We ran r2SCAN with HSE06 band edges on a Ge vacancy in Sr₃GeO₅ (space group P4/ncc, no. 130) and found that its ZPL (h⁺ capture at q = -3) is 2.41 eV, its relaxation energy E_rel (hole capture, initial charge -3) is 1.74 eV, its mean energy of the phonons coupled to hole capture by a centre of charge -3 is 12 meV, its S (Huang–Rhys, lower bound) for h⁺ capture at q = -3 is 145.6 and its classical barrier height E_b for nonradiative h⁺ capture at q = -3 is 0.06 eV.
We ran r2SCAN with HSE06 band edges on Co replacing Sc in ScAl₃C₃ (space group P6₃/mmc, no. 194) (remark: further charges may be stable) and found that its E(2-/-) - E_VBM is 0.33 eV and its E_CBM - E(2-/-) is 0.41 eV.